First-principles data

| Crystal | Symmetry | Case | Functional | Remark | Result |
|---|---|---|---|---|---|
| monoclinic NaO3 | P2_1 | at 20 GPa | PBEsol | doubtful: the cell's symmetry or starting geometry may have kept it from a lower structure | lowest optical phonon at the zone centre (negative if imaginary) 77.80 cm⁻¹ |
| tetragonal B2NP | P-4m2 | at 6 GPa | GFN1-xTB (tight binding) | - | volume 8.6 Å³ per atom |